DFT results

Calculations on the (101) surface of HfSn2S4 (C2/m) with r²SCAN+rVV10 yield a surface energy of 0.23 J/m².